Relaxed structures from a DFT study of these cases:
- an O vacancy with added F near the interface of SiO2 on Si(001) (model 3)
- an O vacancy near the interface of SiO2 on Si(001) (model 3)

They can include metastable forms and reference structures, such as a clean host or a free molecule. Learned potentials proposed many of the starting structures, and made any amorphous part.

A periodic cell (FH6O68Si133, charge +1), relaxed in HSE06:
208
Lattice="10.8886 0 0 0 10.8886 0 0.5359 0.1607 30.0152" pbc="T T T"
O 2.822 8.186 0.178
O 8.32 2.707 0.275
Si 4.41 4.114 0.646
Si 1.67 7.094 0.627
Si 1.296 1.276 0.732
Si 3.938 9.308 0.651
Si 7.253 1.562 0.793
Si 7.465 7.377 0.802
Si 9.153 9.1 0.769
Si 9.436 3.772 0.856
Si 2.835 5.414 1.87
Si 2.83 0.023 1.991
Si 8.331 5.516 1.995
Si 0.099 8.201 1.987
Si 5.586 8.208 1.964
Si 5.676 2.768 2.068
Si 8.306 10.844 2.114
Si 0.053 2.613 2.187
Si 4.229 1.383 3.34
Si 1.497 4.085 3.331
Si 4.23 6.764 3.281
Si 6.984 4.162 3.413
Si 9.722 6.789 3.394
Si 1.459 9.561 3.365
Si 6.847 9.566 3.423
Si 9.636 1.267 3.531
Si 2.858 8.152 4.648
Si 2.86 2.737 4.701
Si 0.172 5.431 4.745
Si 5.563 5.469 4.734
Si 8.284 8.167 4.698
Si 5.536 0.043 4.773
Si 8.296 2.737 4.766
Si 0.148 10.846 4.826
Si 1.507 1.376 6.096
Si 6.918 1.394 6.114
Si 4.212 4.096 6.081
Si 9.685 4.076 6.101
Si 1.525 6.814 6.072
Si 6.934 6.824 6.088
Si 4.178 9.519 6.068
Si 9.632 9.496 6.115
Si 8.302 5.442 7.427
Si 2.865 5.458 7.449
Si 0.133 8.145 7.434
Si 5.561 8.187 7.436
Si 2.842 10.886 7.441
Si 0.141 2.716 7.465
Si 5.566 2.75 7.454
Si 8.287 10.9 7.451
Si 4.202 1.377 8.779
Si 9.652 1.362 8.825
Si 1.506 4.083 8.802
Si 6.946 4.096 8.806
Si 4.221 6.823 8.819
Si 9.669 6.786 8.788
Si 1.471 9.526 8.794
Si 6.91 9.553 8.803
Si 11.025 5.427 10.146
Si 8.286 8.155 10.105
Si 5.546 10.936 10.146
Si 2.871 2.73 10.159
Si 8.288 2.732 10.183
Si 5.596 5.457 10.163
Si 2.836 8.187 10.165
Si 11.015 10.877 10.167
Si 1.513 1.358 11.501
Si 6.877 1.399 11.537
Si 4.243 4.092 11.521
Si 9.675 4.09 11.53
Si 1.496 6.775 11.506
Si 6.962 6.817 11.515
Si 9.619 9.496 11.476
Si 4.183 9.595 11.504
Si 11.057 2.713 12.841
Si 10.95 8.089 12.811
Si 5.574 8.227 12.784
Si 8.219 10.845 12.795
Si 2.903 5.451 12.874
Si 8.319 5.456 12.898
Si 2.843 10.929 12.929
Si 5.56 2.779 12.968
Si 9.601 1.321 14.051
Si 1.411 9.449 14.103
Si 1.559 4.056 14.208
Si 4.274 6.905 14.174
Si 6.879 9.521 14.226
Si 6.968 4.163 14.319
Si 9.659 6.787 14.31
Si 4.184 1.425 14.358
Si 10.872 10.758 15.375
Si 8.381 2.686 15.504
Si 2.785 8.168 15.484
Si 11.101 5.389 15.566
Si 5.743 5.756 15.615
Si 8.255 8.195 15.615
Si 5.594 10.926 15.632
Si 3.027 2.978 15.748
O 1.06 0.851 16.127
Si 10.111 3.646 16.757
Si 4.204 4.636 16.846
Si 3.946 9.684 16.809
Si 7.271 1.168 16.896
Si 1.779 6.56 16.873
Si 9.386 9.757 16.884
Si 0.813 2.005 17.235
O 2.326 2.604 17.239
Si 6.929 7.085 17.237
O 3.023 5.638 17.419
O 8.316 10.896 17.417
H 3.124 10.584 17.656
O 5.02 4.042 18.126
H 9.705 4.036 18.119
O 6.732 2.004 18.193
O 1.061 7.213 18.18
Si 5.477 8.674 18.159
O 9.972 8.988 18.21
O 11.176 1.245 18.562
Si 6.3 3.409 18.863
O 7.553 4.451 18.899
O 9.552 6.441 18.948
Si 10.61 7.683 18.934
Si 7.993 6.004 19.142
O 5.985 9.754 19.253
F 4.732 7.498 19.594
Si 10.904 1.227 20.147
O 5.824 3.125 20.363
O 11.045 8.124 20.424
O 9.317 1.153 20.516
O 4.681 0.783 20.723
O 0.651 2.58 20.719
O 7.712 6.301 20.725
Si 5.654 10.4 20.715
O 0.694 10.759 20.732
O 3.245 2.929 21.02
Si 4.716 2.333 21.22
Si 4.535 7.664 21.256
O 1.584 4.928 21.443
Si 10.939 9.422 21.384
O 7.044 10.827 21.359
O 3.025 7.22 21.476
O 4.873 9.203 21.505
Si 8.6 0.219 21.639
Si 1.779 3.307 21.602
O 9.361 9.684 21.645
O 5.55 6.691 21.973
Si 7.046 6.086 22.192
Si 2.309 6.038 22.356
O 6.963 4.536 22.639
O 5.226 2.487 22.745
O 0.805 9.148 22.772
O 8.726 0.924 23.069
O 1.549 2.781 23.102
O 3.486 5.262 23.135
O 1.338 6.697 23.443
O 7.739 6.938 23.368
Si 6.197 3.466 23.603
H 1.97 3.203 23.856
Si 0.667 8.072 23.968
O 10.022 7.76 24.26
O 7.209 2.54 24.44
Si 8.091 1.187 24.524
O 5.317 4.31 24.661
Si 3.918 5.1 24.679
Si 8.598 7.213 24.723
O 7.182 10.791 24.947
O 2.726 4.208 25.321
O 4.076 6.552 25.343
O 1.371 8.633 25.282
O 9.325 1.433 25.529
O 8.752 5.814 25.529
O 7.949 8.358 25.669
O 5.44 8.811 25.744
Si 6.88 9.545 25.95
H 2.845 10.592 25.887
O 0.763 2.677 26.179
Si 4.547 7.643 26.448
Si 2.149 9.433 26.455
Si 2.036 3.557 26.636
Si 10.16 2.224 26.658
O 9.362 3.602 26.989
Si 8.986 5.182 27.006
O 3.241 8.375 27.059
O 3.139 2.618 27.335
O 5.317 4.139 27.432
O 6.922 10.17 27.445
O 1.634 4.765 27.614
O 5.399 6.816 27.554
O 1.092 9.947 27.563
O 10.2 6.015 27.706
O 5.378 1.437 27.769
O 7.615 5.368 27.829
O 10.349 1.17 27.877
Si 4.582 2.815 28.031
Si 6.035 5.433 28.118
Si 6.154 0.221 28.521
Si 0.586 5.516 28.583
Si 11.026 10.758 28.588
O 9.928 9.736 29.208
O 1.39 6.707 29.317
O 5.104 10.183 29.331
H 7.719 7.292 29.385
O 7.217 0.918 29.508
O 4.411 3.125 29.609
O 10.904 4.446 29.637
O 5.784 5.344 29.72
H 2.383 2.376 29.77
O 0.966 0.345 29.883

A periodic cell (FH6O68Si133, net moment 1 μB), relaxed in HSE06:
208
Lattice="10.8886 0 0 0 10.8886 0 0.5359 0.1607 30.0152" pbc="T T T"
O 2.828 8.182 0.182
O 8.319 2.706 0.281
Si 1.68 7.085 0.627
Si 3.946 9.306 0.645
Si 1.288 1.276 0.722
Si 4.415 4.089 0.656
Si 7.258 1.557 0.799
Si 7.465 7.374 0.799
Si 9.159 9.09 0.764
Si 9.435 3.768 0.867
Si 2.841 5.405 1.867
Si 2.829 0.023 1.978
Si 8.326 5.515 1.995
Si 0.103 8.193 1.982
Si 5.587 8.206 1.963
Si 5.678 2.754 2.08
Si 8.313 10.837 2.11
Si 0.052 2.606 2.191
Si 4.221 1.378 3.34
Si 1.495 4.085 3.328
Si 4.228 6.763 3.278
Si 6.979 4.163 3.413
Si 9.718 6.789 3.391
Si 1.457 9.563 3.355
Si 6.846 9.568 3.419
Si 9.633 1.263 3.533
Si 2.853 8.154 4.64
Si 2.856 2.739 4.698
Si 0.168 5.432 4.74
Si 5.559 5.471 4.733
Si 8.282 8.17 4.694
Si 5.531 0.043 4.768
Si 8.292 2.739 4.763
Si 0.147 10.845 4.822
Si 1.499 1.382 6.091
Si 6.91 1.4 6.109
Si 4.204 4.101 6.077
Si 9.679 4.082 6.095
Si 1.517 6.82 6.065
Si 6.928 6.831 6.082
Si 4.17 9.524 6.059
Si 9.626 9.501 6.112
Si 5.557 2.757 7.449
Si 8.295 5.45 7.419
Si 2.857 5.467 7.442
Si 5.554 8.197 7.426
Si 11.013 8.15 7.429
Si 2.835 10.892 7.433
Si 8.279 10.908 7.444
Si 0.134 2.724 7.457
Si 4.189 1.386 8.771
Si 9.641 1.375 8.815
Si 1.494 4.095 8.794
Si 6.936 4.109 8.797
Si 4.21 6.838 8.806
Si 9.656 6.796 8.783
Si 1.462 9.536 8.785
Si 6.898 9.564 8.794
Si 5.533 0.059 10.137
Si 2.859 2.743 10.147
Si 11.012 5.439 10.14
Si 5.586 5.478 10.147
Si 8.271 8.168 10.097
Si 8.277 2.746 10.173
Si 2.828 8.201 10.155
Si 11.004 10.89 10.153
Si 1.499 1.371 11.488
Si 6.859 1.418 11.523
Si 4.23 4.118 11.498
Si 9.657 4.107 11.524
Si 1.482 6.793 11.493
Si 6.943 6.837 11.509
Si 9.604 9.516 11.461
Si 4.17 9.61 11.5
Si 11.037 2.721 12.827
Si 10.935 8.113 12.794
Si 5.556 8.244 12.786
Si 8.196 10.859 12.777
Si 5.546 2.813 12.941
Si 2.89 5.47 12.855
Si 8.303 5.479 12.891
Si 2.831 10.95 12.92
Si 9.574 1.334 14.035
Si 1.397 9.466 14.091
Si 1.541 4.072 14.18
Si 4.248 6.917 14.169
Si 6.866 9.544 14.221
Si 4.181 1.462 14.327
Si 6.944 4.19 14.308
Si 9.639 6.822 14.295
Si 10.847 10.772 15.358
Si 8.359 2.71 15.487
Si 11.085 5.412 15.526
Si 2.772 8.198 15.475
Si 5.729 5.785 15.611
Si 8.224 8.205 15.618
Si 5.572 10.966 15.601
Si 3.013 3.004 15.72
O 1.014 0.903 16.084
Si 10.087 3.687 16.736
Si 4.179 4.663 16.829
Si 3.962 9.716 16.76
Si 7.245 1.195 16.883
Si 1.747 6.582 16.85
Si 9.36 9.777 16.873
Si 0.789 2.04 17.212
O 2.306 2.629 17.204
Si 6.848 7.151 17.227
O 2.982 5.648 17.392
O 8.321 10.948 17.386
H 3.069 10.628 17.522
O 4.986 4.051 18.103
H 9.666 4.113 18.084
O 0.966 7.179 18.144
O 6.729 2.051 18.175
Si 5.315 8.611 18.224
O 9.946 9.019 18.206
O 11.177 1.268 18.541
Si 6.282 3.453 18.846
O 7.52 4.507 18.884
Si 10.559 7.704 18.938
O 9.453 6.512 19.039
Si 7.878 6.082 19.145
O 6.003 9.857 19.089
Si 10.919 1.257 20.129
O 5.819 3.176 20.35
O 11.072 8.158 20.401
O 9.336 1.189 20.507
O 4.707 0.816 20.647
Si 5.682 10.426 20.567
O 0.664 2.618 20.686
O 7.473 6.367 20.709
O 0.709 10.794 20.724
O 3.252 2.933 21.029
Si 4.731 2.342 21.19
O 4.926 9.216 21.305
O 7.059 10.853 21.263
O 1.619 4.958 21.414
Si 10.954 9.449 21.363
O 3.142 7.213 21.496
Si 8.598 0.231 21.595
Si 1.787 3.336 21.581
O 9.373 9.703 21.61
Si 4.42 7.972 22.145
Si 2.351 6.061 22.329
Si 7.013 6.176 22.257
O 5.592 6.919 22.404
O 5.251 2.479 22.716
O 6.905 4.609 22.67
O 0.803 9.174 22.76
O 8.702 0.901 23.048
O 1.515 2.824 23.081
O 3.483 5.258 23.165
O 7.979 6.919 23.318
O 1.362 6.72 23.415
F 3.926 8.557 23.525
Si 6.187 3.474 23.59
H 1.942 3.238 23.836
Si 0.746 8.107 23.968
O 7.221 2.55 24.413
O 10.137 7.8 24.411
Si 8.079 1.182 24.5
O 5.286 4.24 24.69
Si 3.911 5.068 24.702
Si 8.692 7.22 24.735
O 7.172 10.791 24.956
O 1.499 8.701 25.241
O 2.701 4.183 25.325
O 4.094 6.478 25.44
O 9.318 1.428 25.508
O 8.784 5.817 25.551
O 7.975 8.356 25.649
O 5.474 8.779 25.813
Si 6.905 9.533 25.957
H 2.946 10.627 26.008
O 0.768 2.636 26.191
Si 4.567 7.613 26.493
Si 2.216 9.446 26.476
Si 10.153 2.199 26.647
Si 2.035 3.526 26.641
O 9.376 3.586 26.994
Si 9.003 5.168 27.015
O 3.264 8.355 27.102
O 3.151 2.599 27.341
O 5.332 4.125 27.455
O 6.967 10.17 27.454
O 1.635 4.726 27.632
O 5.421 6.807 27.619
O 1.107 9.93 27.56
O 10.211 5.999 27.73
O 5.393 1.424 27.772
O 7.633 5.344 27.844
O 10.33 1.136 27.862
Si 4.592 2.8 28.036
Si 6.057 5.414 28.143
Si 6.175 0.21 28.518
Si 0.599 5.496 28.595
Si 11.031 10.738 28.573
O 9.94 9.713 29.203
O 1.409 6.69 29.317
O 5.122 10.169 29.325
H 7.716 7.29 29.383
O 7.222 0.912 29.517
O 4.414 3.103 29.618
O 10.918 4.439 29.661
O 5.817 5.308 29.748
H 2.369 2.383 29.764
O 0.961 0.346 29.871

A periodic cell (FH6O68Si133, charge -1), relaxed in HSE06:
208
Lattice="10.8886 0 0 0 10.8886 0 0.5359 0.1607 30.0152" pbc="T T T"
O 2.828 8.179 0.178
O 8.319 2.704 0.28
Si 1.679 7.082 0.625
Si 3.945 9.304 0.642
Si 1.287 1.274 0.722
Si 4.417 4.089 0.659
Si 7.256 1.556 0.801
Si 7.467 7.372 0.798
Si 9.159 9.09 0.763
Si 9.436 3.767 0.864
Si 2.842 5.404 1.868
Si 2.828 0.019 1.977
Si 8.328 5.512 1.994
Si 0.104 8.19 1.98
Si 5.587 8.204 1.961
Si 5.678 2.752 2.082
Si 8.313 10.836 2.11
Si 0.053 2.605 2.19
Si 4.222 1.373 3.34
Si 1.497 4.081 3.329
Si 4.231 6.76 3.278
Si 6.982 4.159 3.414
Si 9.722 6.785 3.39
Si 1.459 9.557 3.356
Si 6.848 9.564 3.419
Si 9.636 1.26 3.532
Si 2.856 8.149 4.642
Si 2.858 2.734 4.699
Si 0.171 5.428 4.741
Si 5.562 5.467 4.734
Si 8.285 8.165 4.694
Si 5.534 0.038 4.769
Si 8.295 2.735 4.765
Si 0.149 10.84 4.822
Si 1.503 1.375 6.092
Si 6.913 1.393 6.111
Si 4.208 4.094 6.079
Si 9.683 4.076 6.097
Si 1.522 6.814 6.067
Si 6.933 6.825 6.082
Si 4.175 9.518 6.061
Si 9.63 9.495 6.113
Si 8.3 5.444 7.421
Si 2.861 5.46 7.445
Si 11.018 8.144 7.431
Si 5.56 8.189 7.427
Si 2.839 10.885 7.434
Si 8.284 10.901 7.447
Si 0.138 2.718 7.459
Si 5.561 2.751 7.452
Si 4.195 1.376 8.773
Si 9.647 1.367 8.819
Si 1.5 4.086 8.797
Si 6.941 4.102 8.8
Si 4.218 6.829 8.808
Si 9.662 6.789 8.785
Si 1.469 9.528 8.787
Si 6.904 9.555 8.797
Si 11.018 5.431 10.143
Si 8.278 8.158 10.102
Si 5.538 10.936 10.141
Si 2.865 2.732 10.151
Si 8.281 2.739 10.176
Si 5.592 5.468 10.153
Si 2.837 8.192 10.157
Si 11.012 10.882 10.157
Si 1.509 1.359 11.494
Si 6.864 1.408 11.525
Si 4.238 4.102 11.502
Si 9.66 4.101 11.527
Si 1.493 6.784 11.494
Si 6.948 6.827 11.517
Si 9.615 9.505 11.464
Si 4.178 9.596 11.507
Si 11.043 2.712 12.826
Si 10.948 8.102 12.799
Si 5.564 8.232 12.8
Si 8.198 10.845 12.775
Si 2.903 5.461 12.853
Si 8.308 5.469 12.9
Si 2.84 10.936 12.929
Si 5.55 2.794 12.952
Si 9.577 1.321 14.028
Si 1.417 9.445 14.102
Si 1.549 4.064 14.175
Si 4.259 6.895 14.18
Si 6.88 9.536 14.23
Si 4.201 1.429 14.345
Si 6.943 4.181 14.317
Si 9.64 6.824 14.3
Si 10.846 10.752 15.348
Si 8.359 2.692 15.482
Si 11.094 5.412 15.517
Si 2.814 8.202 15.488
Si 5.757 5.793 15.63
Si 8.199 8.17 15.634
Si 5.567 10.916 15.632
Si 3.027 2.99 15.707
O 1 0.897 16.073
Si 10.088 3.686 16.717
Si 4.191 4.653 16.812
Si 1.765 6.582 16.839
Si 4.057 9.609 16.848
Si 7.242 1.172 16.881
Si 9.352 9.757 16.853
Si 0.789 2.041 17.194
O 2.308 2.62 17.185
Si 6.754 7.228 17.26
O 2.975 5.615 17.372
H 3.092 10.579 17.444
O 8.334 10.939 17.382
O 4.98 4.008 18.082
H 9.668 4.108 18.066
O 0.978 7.168 18.137
O 6.753 2.046 18.173
O 9.971 9.022 18.183
O 11.18 1.284 18.534
Si 5.101 8.398 18.532
Si 6.294 3.453 18.825
O 7.516 4.519 18.851
Si 10.563 7.698 18.913
O 9.456 6.512 18.999
Si 7.864 6.107 19.093
O 5.907 9.802 19.161
Si 10.927 1.28 20.119
O 5.84 3.192 20.34
O 11.056 8.162 20.386
O 9.348 1.239 20.514
O 4.673 0.852 20.645
Si 5.653 10.454 20.593
O 0.686 2.637 20.673
O 7.521 6.356 20.693
O 0.698 10.809 20.716
O 3.269 3.002 21.019
Si 4.734 2.374 21.171
O 7.045 10.95 21.238
Si 10.927 9.461 21.332
O 1.61 4.992 21.42
O 3.128 7.261 21.507
O 4.939 9.343 21.519
Si 8.586 0.267 21.569
Si 1.797 3.372 21.567
O 9.344 9.727 21.562
Si 7.025 6.184 22.22
Si 4.428 7.989 22.157
Si 2.345 6.101 22.328
O 5.597 6.914 22.349
O 5.245 2.507 22.706
O 6.923 4.622 22.67
O 0.754 9.191 22.747
O 8.71 0.894 23.048
O 1.528 2.845 23.067
O 3.472 5.295 23.174
O 7.968 6.934 23.31
O 1.344 6.741 23.419
Si 6.191 3.49 23.575
F 3.923 8.436 23.594
H 1.961 3.26 23.817
Si 0.725 8.13 23.956
O 7.216 2.554 24.403
O 10.125 7.814 24.429
Si 8.073 1.186 24.488
O 5.29 4.254 24.681
Si 3.912 5.075 24.699
Si 8.678 7.228 24.724
O 7.164 10.798 24.959
O 1.482 8.742 25.224
O 2.706 4.176 25.32
O 9.306 1.434 25.509
O 8.774 5.824 25.546
O 4.093 6.461 25.481
O 7.956 8.356 25.649
O 5.462 8.79 25.837
Si 6.897 9.54 25.956
H 2.949 10.641 26.019
O 0.762 2.637 26.191
Si 4.556 7.618 26.506
Si 2.207 9.459 26.466
Si 10.145 2.205 26.641
Si 2.032 3.528 26.632
O 9.372 3.594 26.991
Si 8.995 5.176 27.008
O 3.243 8.359 27.098
O 3.145 2.604 27.345
O 5.324 4.136 27.458
O 6.968 10.179 27.454
O 1.628 4.73 27.621
O 5.41 6.823 27.645
O 1.1 9.942 27.555
O 10.203 6.003 27.73
O 5.389 1.431 27.773
O 7.626 5.353 27.839
O 10.32 1.145 27.863
Si 4.588 2.807 28.035
Si 6.051 5.423 28.147
Si 6.172 0.215 28.516
Si 0.594 5.496 28.588
Si 11.024 10.746 28.57
O 9.936 9.716 29.201
O 1.406 6.686 29.316
O 5.118 10.172 29.321
H 7.721 7.29 29.382
O 7.217 0.916 29.518
O 4.413 3.107 29.618
O 10.916 4.435 29.655
H 2.37 2.379 29.764
O 5.822 5.306 29.753
O 0.954 0.351 29.869
